First-principles data

rev-vdW-DF2 predicts that the reaction Al(C2H5)(acac)* → Al(C2H5)* + acac* on Al/Cu-terminated η2-CuAl(001) (axes b < c < a) (acac: acetylacetonate) (remark: this method puts whole depositions too far uphill) has a reaction energy at infinite separation of the adsorbed species of 1.20 eV. r2SCAN on r2SCAN+rVV10 geometries gives the reaction Si-Si + H2 → Si-H + H-Si of one molecule with one Si-Si bond in Si-rich a-SiN:H with 13 at.% H (Si52N56H16 model) (at one 2.37 Å bond picked as typical, with the attacked Si bonded to 2 N and 2 Si, and the leaving Si to 1 H, 2 N and 1 Si at angles of 100°, 114° and 119° to the bond) (remark: the same calculation in r2SCAN+rVV10 missed its lab check on reaction energies; the glass is a bond-switching model) a reaction energy relative to the gas-phase molecule and the pristine glass (negative = exothermic) of 0.86 eV. optB88-vdW//rev-vdW-DF2 predicts that COOH* dissociation into CO* and OH* on Rh(100) (remark: not checked against measurements) has a reaction energy at infinite separation of the adsorbed species of -0.68 eV. rev-vdW-DF2 predicts that H2(ads) → 2 H(ads) on Al-terminated Al3Ta(110), Al precoverage 17.2 nm⁻² (in-plane cell area 1.4 nm²) (remark: not checked against measurements; a stray imaginary mode, so a lower structure may lie near) has a reaction energy at infinite separation of the adsorbed species of 0.07 eV. rev-vdW-DF2 gives Al(CH3CH(CH2)CH3)(CH2CHCH2)* → Al(CH2CHCH2)* + CH3CH(CH2)CH3* on the Al-terminated NiAl(100) surface (remark: this method puts whole depositions too far uphill) a reaction energy at infinite separation of the adsorbed species of -0.21 eV. rev-vdW-DF2 gives the reaction O2* → 2 O* on Ir(111) precovered with 1.2 (Cp) per nm² (1.61 nm² cell) (remark: not checked against measurements) a reaction energy at infinite separation of the adsorbed species of -2.29 eV. RPBE//rev-vdW-DF2 predicts that Mo(CH3NCH2)* dissociation to Mo* + CH3NCH2* on the Si-terminated (110) surface of Mo3Si with a precoverage of 17.7 Si per nm² (in-plane cell area 1.35 nm²) (remark: this method puts whole depositions too far uphill; the surface itself rearranges; an adsorbed state may be short-lived; the search may have missed a lower arrangement of the layer) has a reaction energy at infinite separation of the adsorbed species of -0.08 eV. rev-vdW-DF2 predicts that the dissociation of adsorbed SiClI2 into adsorbed SiI2 and Cl on Mo/Si-terminated tetragonal MoSi2(110) (remark: not checked against measurements) has a reaction energy at infinite separation of the adsorbed species of 0.01 eV. r2SCAN+rVV10//rev-vdW-DF2 gives the reaction CH3C(CH2)N* → CH3C(CH)N* + H* on Ni/Si-terminated NiSi(010) (axes b < a < c) (remark: not checked against measurements) a reaction energy at infinite separation of the adsorbed species of 0.01 eV. rev-vdW-DF2//r2SCAN+rVV10 predicts that the reaction H* + H* → H2(g) (recombinative desorption) at two top atoms that face each other across a trough (In-H and N-H) on otherwise clean InN(10-10) surface (A = 1.61 nm² per surface cell) (remark: not checked against measurements) has a ΔE to the non-interacting products (reaction energy) of 1.44 eV, a ΔE_r to the adsorbed product state, prior to desorption of 1.35 eV and an E_des of the gaseous product of 0.09 eV. optB88-vdW//rev-vdW-DF2 predicts that the reaction CH3CH(CH3)N* → CH3C(CH3)N* + H* on Al/Cu-terminated θ-CuAl2(101) (remark: not checked against measurements) has a reaction energy at infinite separation of the adsorbed species of 0.54 eV. r2SCAN+rVV10//rev-vdW-DF2 gives the bond-breaking step HCHO* → HCO* + hydrogen adatom on ruthenium (0001) with a preadsorbed CO density of 9.8 nm⁻² (in-plane cell area 1.02 nm²) (remark: not checked against measurements) a reaction energy at infinite separation of the adsorbed species of -0.40 eV. HSE06-D3(BJ)//r2SCAN+rVV10 gives the ligand transfer F* + SiCl(CH3)3 → Cl* + SiF(CH3)3, which hands Cl to a top Al atom (originally bonded to 3 O and 3 F) on F-terminated α-Al2O3(0001) (15.3 F/nm²) (surface area of 1.37 nm² per cell) (remark: not checked against measurements; a surface atom is also pulled from its site) a reaction energy with products still adsorbed, relative to the separated reactants of 1.40 eV. r2SCAN+rVV10//rev-vdW-DF2 predicts that the reaction ZrCp2Cl* → ZrCpCl* + (Cp)* on Al-terminated D023-ZrAl3(110) (remark: this method puts whole depositions too far uphill) has a reaction energy at infinite separation of the adsorbed species of -0.31 eV. ωB97M-V//r2SCAN+rVV10 gives the etch step (*O)2SiF2 + HF(g) → (*O)SiF3 + *OH (HF breaking the Si-O back bond, with a neighbouring group of the surface as the proton's relay) on amorphous SiO2 surface bearing 4.1 OH per square nanometre (Si site, starting bonds (Å): F 1.58, F 1.58, O 1.59, O 1.61, cell 1.45 nm²) (remark: not checked against measurements; one patch of a glass that a learned potential made; one site of one small amorphous model; the surface is metastable, as it has a lower form) a reaction energy from the separated reactants to the product of -0.34 eV and an energy of reaction at the most stable site found, referenced to the separated reactants of -0.51 eV. RPBE//r2SCAN+rVV10 predicts that the etch step *RuF4 + *F → RuF5(g) (the Ru is an adatom, and takes F from the terrace) on RuAl(110), terrace coverage 9.0 F/nm² (surface area of 1.00 nm² per cell) (remark: not checked against measurements; its electronic state is in doubt; other bonds change too; r2SCAN+rVV10's magnetism here may be an artefact; the initial surface has a lower form; the open-shell product is less sure) has a reaction energy with the separated products as the final state of 1.80 eV.